{"compound": "monoclinic ZrO2", "space_group": "P21/c", "system": "Ca on Zr's site next to Cl on O's site, charge 0, spin 1/2, on the O site with 3 Zr at a mean 2.09 Å, about C1 symmetry, nucleus: Zr with 7 O at 2.05 to 2.25 Å, 4.5 Å from the atom with the most spin", "method": "DD-PBE0 on HSE06 geometries", "remark": "this charge is never the stable one; the isotropic part lacks core polarization", "axial ⁹¹Zr hyperfine coupling b (A∥ = a + 2b) [MHz]": -1.71}
{"compound": "HfZrO4 (HZO)", "space_group": "No. 7", "system": "complex formed by an aluminum-for-hafnium substitution and an aluminum-for-zirconium substitution, polar orthorhombic phase, Hf and Zr in alternate (001) planes, charge -1, spin 1/2, about C1 symmetry, nucleus: Zr with 7 O at 2.01 to 2.40 Å, 2.4 Å from the atom with the most spin", "method": "DD-PBE0 on HSE06 geometries", "remark": "this charge is never the stable one; the isotropic part lacks core polarization", "axial ⁹¹Zr hyperfine coupling b (A∥ = a + 2b) [MHz]": -0.31}